* ZnCdSn2O6 [R3], uniaxially strained by +2.4% along [0001]: DFT-PBE mean strain normal to the load axis -0.436 %